We ran DFT (LDA) on the Cu3Au-type MnPt₃(111) surface (6.7-Å-thick slab) and found that its total magnetic moment per atom is 1.05 μB/atom.
When TlI (space group Cmcm) is calculated with HSE06@PBE, the calculated widest gap in the density of states around E_F is 2.746 eV and the calculated occupied-unoccupied gap is 2.746 eV. Experimentally, TlI (Cmcm) has a band gap of 2.8 eV.
When the neutral V_Nb defect in lutetium niobate (LuNbO₄) (space group P2/c) (24-site supercell) is calculated with DFT (r2SCAN), the cell spin magnetic moment is 5 μ_B.
When LiBiSeTe (space group Pmn2₁) is calculated with DFT-PBEsol, the calculated E_g is 0.75 eV.